Within vdW-DF3-opt1, B2 Ba2 N6 Pb1 Sr3 (I4mm) is found to have an energy of mixing ΔE$_{mix}$ (reference states: Sr$_{2}$BaBN$_{3}$ and Pb$_{2}$BaBN$_{3}$, both in space group P4/mmm) of -34.38 meV/atom.
B1 Ba1 N3 Pb1 Sr1 (I4/mmm) was studied in vdW-DF3-opt1 (remark: doubtful: the cell and its end members may not have kept one structure), where its energy of mixing ΔE$_{mix}$ (reference states: Sr$_{2}$BaBN$_{3}$ and Pb$_{2}$BaBN$_{3}$, both in space group P4/mmm) equals -32.10 meV/atom.